{"compound": "Nb₃Te₅", "space_group": "P1, #1", "system": "neutral Te monovacancy (site 7 of 10), 32-atom cell, Te-rich", "method": "DFT (PBEsol)", "energy of formation [eV]": 2.91}